DFT results

When hafnium replacing scandium (Hf<sub>Sc</sub>) in ScCu<sub>5</sub>Sn<sub>2</sub> [P4/mmm] (substitution level 1/4) is calculated with vdW-DF2, the density of states within about 0.4 eV of the Fermi level is 0.313 states/eV per atom. When bcc Fe is calculated with hybrid DFT (HSE06), the density of states within about 0.4 eV of the Fermi level is 0.596 states/eV per atom, the spin polarisation near the Fermi level is -64.74 % and the largest spin moment on one atom is 3.059 μB. Experiment gives it an ordered moment of 2.18 μB (for Fe, net of 3d and 4s parts, neutron diffraction). We ran DFT (PBEsol) on a neutral Ti vacancy in HfTiP [P31m] (27-atom cell) and found that its density of states within about 0.4 eV of the Fermi level is 0.573 states/eV per atom. We ran DFT (r2SCAN) on ordered Ge<sub>0.0625</sub>Si<sub>0.9375</sub> [R3] (remark: doubtful) and found that its density of states within about 0.4 eV of the Fermi level is 0.109 states/eV per atom. When Ge<sub>5</sub>Si<sub>2</sub>C<sub>9</sub> [Pm] is calculated with HSEsol, the density of states within about 0.4 eV of the Fermi level is 0.070 states/eV per atom. We ran optB88-vdW on Ta<sub>6</sub>Co<sub>12</sub>AsP<sub>11</sub> [P31m] and found that its density of states within about 0.4 eV of the Fermi level is 0.588 states/eV per atom. We ran HISS on Zn substituting for Pd in PdAl5 [I4/mcm] (1 in 8) and found that its density of states within about 0.4 eV of the Fermi level is 0.205 states/eV per atom. When Ag<sub>6</sub>SnSb [Pmm2] is calculated with AM05, the density of states within about 0.4 eV of the Fermi level is 0.256 states/eV per atom. When zinc replacing iridium (Zn<sub>Ir</sub>) in Y<sub>3</sub>Ir<sub>2</sub>AgIn<sub>3</sub> [P31m] (substitution level 1/6) is calculated with DFT (LDA), the density of states within about 0.4 eV of the Fermi level is 0.579 states/eV per atom. When gallium replacing cobalt (Ga<sub>Co</sub>) in cubic Laves phase NbCo<sub>2</sub> (substitution level 1/16) is calculated with hybrid DFT (HSE06), the density of states within about 0.4 eV of the Fermi level is 0.770 states/eV per atom. We ran DFT (r2SCAN) on a neutral silver vacancy (V<sub>Ag</sub>) in BaAgAlH<sub>6</sub> [F-43m] (36-site supercell) and found that its density of states within about 0.4 eV of the Fermi level is 0.097 states/eV per atom. We ran DFT (PBEsol) on indium replacing copper (In<sub>Cu</sub>) in La<sub>2</sub>Cu<sub>2</sub>O<sub>5</sub> [Pbam] (substitution level 1/8) and found that its density of states within about 0.4 eV of the Fermi level is 0.213 states/eV per atom. We ran DFT (LDA) on indium replacing germanium (In<sub>Ge</sub>) (9-fold site) in BaPd<sub>6</sub>Ge<sub>4</sub> [P-6m2] (substitution level 1/12) and found that its density of states within about 0.4 eV of the Fermi level is 0.420 states/eV per atom. We ran hybrid DFT (HSE06) on MnRu<sub>7</sub>Si<sub>4</sub> [Cm] (intermediate pair) and found that its density of states within about 0.4 eV of the Fermi level is 0.435 states/eV per atom, its spin polarisation near the Fermi level is 1.43 %, its net spin moment of the cell is 6.173 μB and its largest spin moment on one atom is 3.775 μB. We ran hybrid DFT (HSE06) on NiCoAl<sub>5</sub> [P4/mmm] and found that its density of states within about 0.4 eV of the Fermi level is 0.207 states/eV per atom. When silver replacing copper (Ag<sub>Cu</sub>) (next to 8 Al, 1 Cu and 5 Ir) in Ir<sub>2</sub>Ni<sub>3</sub>Cu<sub>3</sub>Al<sub>8</sub> [P4mm] (substitution level 1/6) is calculated with optPBE-vdW, the density of states within about 0.4 eV of the Fermi level is 0.342 states/eV per atom.